Computed values

Cu3Al intermetallic (space group Pmmn, orthorhombic), unsupported 0.89-nm-thick nanosheet with (001) faces, made, 8 atomic planes, both surfaces mixed Al-Cu, terminating cut 0.77 Å above the next Cu plane, b longer than a by PBEsol on rescaled r2SCAN geometries (remark: not checked against measurements) -> excess energy with respect to bulk at 0 K 0.256 eV per atom, excess energy per unit nominal surface area at 0 K 1.53 J m-2
hafnium silicide (HfSi2) (space group Cmcm, orthorhombic), suspended 0.47 nm diameter [100]-oriented nanowire, wire stoichiometry HfSi3, 4 atoms in the 1D unit cell by PBEsol on rescaled r2SCAN geometries (remark: not checked against measurements) -> energy ΔE above the bulk crystal at T = 0 K with diamond-phase Si as the reservoir for atoms in excess of stoichiometry 1.928 eV per atom, E_excess/A_nominal at 0 K (surplus atoms vs. diamond Si) 2.29 J m-2
Ni (space group Fm-3m), free-standing 0.73 nm diameter [100] nanowire, 14 atoms per repeat by RPBE on rescaled PBEsol geometries (remark: not checked against measurements) -> excess energy with respect to bulk at 0 K 0.810 eV per atom, excess energy per unit nominal surface area at 0 K 2.17 J m-2
TaC (space group Fm-3m), free-standing 1.12 nm thick (100) film, 5 atomic layers by r2SCAN (remark: not checked against measurements) -> excess energy with respect to bulk at 0 K 0.207 eV per atom, excess energy per unit nominal surface area at 0 K 1.66 J m-2